Computed values

We ran PET-OMAD-S (machine-learned potential) on orthorhombic AuAg2Bi2 in #64 (+2.4% isotropic strain within the (100) plane) and found that its E_strain is 7.131 meV atom⁻¹ and its mean in-plane normal stress in the tension-positive convention is 1.842 GPa.